First-principles data

r2SCAN+U gives Ba2FeScO5 [P21/m, #11] an electron effective mass along a direction 2° from [001] of 7.3 m_e, an electron eff. mass (2° off the (100) normal) of 15 m_e and a m_e* along b of 25 m_e.
r2SCAN gives PdCu6Zn2 [Immm] a Pd 4d orbital occupancy per atom of 9.5, a barycentre of the filled part of the Pd 4d band referenced to the Fermi energy of -3.17 eV, a Cu 3d orbital occupancy per atom of 9.8, a barycentre of the filled part of the Cu 3d band referenced to the Fermi energy of -3.07 eV, a Zn 3d orbital occupancy per atom of 10 and a barycentre of the filled part of the Zn 3d band referenced to the Fermi energy of -7.76 eV.
r2SCAN predicts that Pt2TaGa [P4/mmm, #123] has a Ga quadrupolar coupling constant C_Q (absolute value) of 11.0 MHz and a frequency of the uppermost Ga NQR line of 5.50 MHz.
r2SCAN predicts that K6(SeO5)(SeO4) [P41212] has a mean Bader charge on potassium atoms of 0.85 e, a mean Bader charge on selenium atoms of 2.86 e and a mean Bader charge on oxygen atoms of -1.20 e.